PBEsol on r²SCAN geometries gives W diffusion via vacancies in tetragonal Ti<sub>2</sub>N [P4<sub>2</sub>/mnm] (substitutional on the Ti site, paired with V_Ti) (remark: the same calculation in r2SCAN missed its lab check) an activation energy of diffusion at a fixed vacancy concentration of 3.32 eV.
RPBE on r²SCAN geometries gives Li diffusion via vacancies in cubic TiN [Fm-3m] (substitutional on the Ti site, paired with V_Ti) (remark: the same calculation in r2SCAN missed its lab check) an activation energy of diffusion at a fixed vacancy concentration of 3.09 eV.
r2SCAN gives Co diffusion via vacancies in cubic HfN [Fm-3m] (substitutional on the N site, paired with V_N) (remark: this method missed its lab check) an activation energy of diffusion at a fixed vacancy concentration of 2.96 eV.
PBEsol on r²SCAN geometries gives Na migration by the vacancy mechanism in CuAl2 [I4/mcm] (on Al's site, paired with a vacancy of Al) (remark: the same calculation in r2SCAN missed its lab check; an upper bound) an activation energy of diffusion at a fixed vacancy concentration of 0.44 eV.